DFT results

At the optB88-vdW level, tetragonal NiMoTa2 (P4/mmm, No. 123) shows a near-Fermi-level density of states (DOS, window half-width ≈ 0.2 eV) of 0.933 states/eV per atom and an average band velocity magnitude at EF of 3.318 10⁵ m/s. At the WC level, rhombohedral AlTiO3 (R-3, No. 148) shows a near-Fermi-level density of states (DOS, window half-width ≈ 0.2 eV) of 0.392 states/eV per atom, a spin polarization around the Fermi energy of 98.45 % and a max. atomic spin moment ms of 0.748 Bohr magnetons. According to HSE06, cubic Ag4PdYb (F-43m, No. 216) (on the lattice of YbPdCu4) (remark: doubtful) has a near-Fermi-level density of states (DOS, window half-width ≈ 0.2 eV) of 0.187 states/eV per atom. At the PBEsol+SOC level, cubic Ti4N (Pm-3m, No. 221) shows a near-Fermi-level density of states (DOS, window half-width ≈ 0.2 eV) of 0.982 states/eV per atom. According to LDA, tetragonal Al2ZnCuY (I4mm, No. 107) has a near-Fermi-level density of states (DOS, window half-width ≈ 0.2 eV) of 0.391 states/eV per atom. According to HSE12, tetragonal PtRuCaSi2 (I-4m2, No. 119) has a near-Fermi-level density of states (DOS, window half-width ≈ 0.2 eV) of 0.213 states/eV per atom. At the rVV10 level, monoclinic VTiS4 (P2/m, No. 10) shows a near-Fermi-level density of states (DOS, window half-width ≈ 0.2 eV) of 0.518 states/eV per atom, a spin polarization around the Fermi energy of 66.66 %, a shear modulus (VRH average) of 28.16 GPa, a VRH Young's modulus of 69.11 GPa, a max. atomic spin moment ms of 0.909 Bohr magnetons and a VRH Poisson's ratio of 0.227. At the AM05 level, hexagonal Ga6Zr2Sc (P6/mmm, No. 191) shows a near-Fermi-level density of states (DOS, window half-width ≈ 0.2 eV) of 0.363 states/eV per atom. According to optB86b-vdW, rhombohedral Au3Pt2 (R-3m, No. 166) (+1% biaxial strain in the (0001) plane) has a near-Fermi-level density of states (DOS, window half-width ≈ 0.2 eV) of 0.478 states/eV per atom. According to r2SCAN, hexagonal AuEuGe (P-6m2, No. 187) (remark: doubtful) has a near-Fermi-level density of states (DOS, window half-width ≈ 0.2 eV) of 1.518 states/eV per atom. At the BEEF-vdW level, Pt5Li (C2/m) shows a near-Fermi-level density of states (DOS, window half-width ≈ 0.2 eV) of 0.927 states/eV per atom. At the HSE06 level, cubic CuPt2As (Fm-3m, No. 225) shows a near-Fermi-level density of states (DOS, window half-width ≈ 0.2 eV) of 0.491 states/eV per atom and an average band velocity magnitude at EF of 6.379 10⁵ m/s. At the r2SCAN level, cubic WPbF6 (Fm-3m, No. 225) (remark: doubtful: the average over energy may be far from the value at the Fermi level itself, and can even change the other way) shows a near-Fermi-level density of states (DOS, window half-width ≈ 0.2 eV) of 1.981 states/eV per atom. At the r2SCAN level, HfZr3P2 (I4mm) shows a near-Fermi-level density of states (DOS, window half-width ≈ 0.2 eV) of 0.531 states/eV per atom, a free-carrier plasma energy averaged over all directions of 4.138 eV, an in-plane Drude plasma frequency of 4.528 eV, an intraband plasma frequency ωp (E ∥ c) of 3.219 eV, a directionally averaged resistivity–mean free path product of 14.54 10⁻¹⁶ Ω m² and a basal-plane ρλ of 12.48 10⁻¹⁶ Ω m². According to LDA+SOC, tetragonal InPt2Sc (P4/mmm, No. 123) has a near-Fermi-level density of states (DOS, window half-width ≈ 0.2 eV) of 0.457 states/eV per atom and an average band velocity magnitude at EF of 5.333 10⁵ m/s. According to LDA, tetragonal GaHg2Ca3 (P4/mmm, No. 123) has a near-Fermi-level density of states (DOS, window half-width ≈ 0.2 eV) of 0.493 states/eV per atom. At the WC level, Ag2In (Cmcm) (+1.5% biaxial strain in the (001) plane, other dimensions held) shows a near-Fermi-level density of states (DOS, window half-width ≈ 0.2 eV) of 0.275 states/eV per atom. According to r2SCAN+D3(BJ), trigonal TiHf2S2Se4 (P3m1, No. 156) (-4.5% biaxial strain in the (0001) plane) has a near-Fermi-level density of states (DOS, window half-width ≈ 0.2 eV) of 0.158 states/eV per atom, an E_strained − E_unstrained of 48.33 meV atom⁻¹ and an average in-plane stress (σxx + σyy)/2 (tensile > 0) of -7.941 GPa. According to rev-vdW-DF2, Al5N2As3 (Imm2) (on the lattice of Ga5N2As3) has a near-Fermi-level density of states (DOS, window half-width ≈ 0.2 eV) of 0.051 states/eV per atom. At the PBEsol level, tetragonal AlZnCu4TiSc (P4/mmm, No. 123) shows a near-Fermi-level density of states (DOS, window half-width ≈ 0.2 eV) of 0.369 states/eV per atom, a shear modulus (VRH average) of 56.17 GPa, a VRH Young's modulus of 147.3 GPa, an elastic constant C11 of 236.9 GPa, an elastic constant C12 of 42.43 GPa and an elastic constant C13 of 113.1 GPa. According to LDA, orthorhombic TaNbTiC3 (Imm2, No. 44) has a near-Fermi-level density of states (DOS, window half-width ≈ 0.2 eV) of 0.318 states/eV per atom. According to MS-PBEl, tetragonal PdNi3Fe2 (P4/mmm, No. 123) has a near-Fermi-level density of states (DOS, window half-width ≈ 0.2 eV) of 0.760 states/eV per atom, a spin polarization around the Fermi energy of -56.55 % and a max. atomic spin moment ms of 2.826 Bohr magnetons. At the PBEsol level, rhombohedral Ga3RuCaLi (R3m, No. 160) shows a near-Fermi-level density of states (DOS, window half-width ≈ 0.2 eV) of 0.616 states/eV per atom, a shear modulus (VRH average) of 40.19 GPa, a VRH Young's modulus of 104.2 GPa, an elastic constant C11 of 130.0 GPa, an elastic constant C12 of 51.28 GPa and an elastic constant C13 of 57.67 GPa. At the PBEsol level, L10 MnNi (P4/mmm) shows a near-Fermi-level density of states (DOS, window half-width ≈ 0.2 eV) of 0.770 states/eV per atom, an average band velocity magnitude at EF of 3.412 10⁵ m/s, a spin polarization around the Fermi energy of -65.13 % and a max. atomic spin moment ms of 3.429 Bohr magnetons. According to LDA, monoclinic Al3V2 (C2/m, No. 12) (+2% uniaxial strain along [001]) has a near-Fermi-level density of states (DOS, window half-width ≈ 0.2 eV) of 0.433 states/eV per atom. At the AM05 level, orthorhombic ordered Mo0.5W1.5Ta (Amm2, No. 38) shows a near-Fermi-level density of states (DOS, window half-width ≈ 0.2 eV) of 0.445 states/eV per atom. At the TM level, rock-salt gallium(II) telluride shows a near-Fermi-level density of states (DOS, window half-width ≈ 0.2 eV) of 0.396 states/eV per atom and an average band velocity magnitude at EF of 11.44 10⁵ m/s. According to HSE06, cubic CuTi3 (Pm-3n, No. 223) (remark: doubtful: the average over energy may be far from the value at the Fermi level itself, and can even change the other way) has a near-Fermi-level density of states (DOS, window half-width ≈ 0.2 eV) of 0.693 states/eV per atom. At the PBEsol level, orthorhombic Al4N3As (Pmm2, No. 25) shows a near-Fermi-level density of states (DOS, window half-width ≈ 0.2 eV) of 0.106 states/eV per atom. At the BLYP level, orthorhombic CoRhMo2 (Pmmm, No. 47) (+3.6% uniaxial strain along [001]) shows a near-Fermi-level density of states (DOS, window half-width ≈ 0.2 eV) of 0.718 states/eV per atom and an average band velocity magnitude at EF of 4.080 10⁵ m/s. According to PBEsol, monoclinic Al4RhIr (C2/m, No. 12) has a near-Fermi-level density of states (DOS, window half-width ≈ 0.2 eV) of 0.217 states/eV per atom, a shear modulus (VRH average) of 109.3 GPa, a VRH Young's modulus of 272.9 GPa, a free-carrier plasma energy averaged over all directions of 4.494 eV, a directionally averaged resistivity–mean free path product of 18.67 10⁻¹⁶ Ω m² and a VRH Poisson's ratio of 0.248. According to MS-PBEl, tetragonal Sc2La2Ge2N (I4/mmm, No. 139) has a near-Fermi-level density of states (DOS, window half-width ≈ 0.2 eV) of 0.777 states/eV per atom.